First-principles data

We ran HSE06+D3 on Ag2ZnGeTe4 (#156) and found that its density is 6.93 g/cm³ and its energy above competing phases is 132 meV/atom.
We ran r²SCAN on TbBeGe (#194) and found that its density is 7.38 g/cm³, its energy above competing phases is -64 meV/atom and its states at Fermi level is 0.40 per eV per atom.
We ran r²SCAN+rVV10 on InVO4 (Cmcm) and found that its density is 4.77 g/cm³, its energy above competing phases is -57 meV/atom and its cohesive energy is 5.48 eV/atom. In the lab, InVO4 (phase not stated) shows a density of 4.61 g/cm³ (crystalline phase).
We ran r²SCAN+rVV10 on K8ScS4 (#216) and found that its density is 1.52 g/cm³, its energy above competing phases is 122 meV/atom, its cohesive energy is 2.93 eV/atom and its states at Fermi level is 0.16 per eV per atom.
We ran r²SCAN+U on Mg3NiO4 (#166) and found that its density is 4.39 g/cm³ and its energy above competing phases is 12 meV/atom.
When LaMnTe4 (P4/nmm) is calculated with r²SCAN+rVV10, the density is 6.01 g/cm³, the cohesive energy is 3.97 eV/atom and the states at Fermi level is 0.121 per eV per atom.
We ran r²SCAN+U on MgWO4 (#216) and found that its density is 2.88 g/cm³ and its energy above competing phases is 113 meV/atom. When MgWO4 (P2/c) is measured, the density is 6841 kg/m³, or 6.841 g/cm³.
We ran r²SCAN+rVV10 on TlCuSe4 (#14) and found that its density is 6.54 g/cm³, its energy above competing phases is 20 meV/atom and its cohesive energy is 3.06 eV/atom.
When Nb2O3F3 (#199) is calculated with GGA-PBEsol, the density is 3.90 g/cm³, the energy above competing phases is 5 meV/atom and the states at Fermi level is 0.40 per eV per atom.
We ran GGA-PBEsol on Pd7AuGe (Imm2) and found that its density is 12.68 g/cm³, its energy above competing phases is 46 meV/atom and its states at Fermi level is 1.02 per eV per atom.
When Mn3CoB4 (Pm) is calculated with r²SCAN, the density is 6.79 g/cm³, the energy above competing phases is 38 meV/atom, the cohesive energy is 5.28 eV/atom and the states at Fermi level is 0.32 per eV per atom.
We ran r²SCAN on ZnBeSi2N4 (I-4) and found that its density is 4.17 g/cm³, its energy above competing phases is 51 meV/atom and its cohesive energy is 5.34 eV/atom.
When CaNdO2 (I41/amd) is calculated with r²SCAN, the density is 6.02 g/cm³, the energy above competing phases is 99 meV/atom and the states at Fermi level is 0.26 per eV per atom.
When Co4AlSi6P (#215) is calculated with r²SCAN, the density is 5.04 g/cm³, the energy above competing phases is 98 meV/atom, the cohesive energy is 4.88 eV/atom and the states at Fermi level is 0.32 per eV per atom.
When Li8Cu3HgGe4 (#215) is calculated with r²SCAN+rVV10, the density is 5.63 g/cm³, the energy above competing phases is 5 meV/atom, the cohesive energy is 2.97 eV/atom and the states at Fermi level is 0.24 per eV per atom.
When Gd2MnIrB4 (#11) is calculated with r²SCAN+rVV10, the density is 10.05 g/cm³, the energy above competing phases is 68 meV/atom, the cohesive energy is 6.22 eV/atom and the states at Fermi level is 0.33 per eV per atom.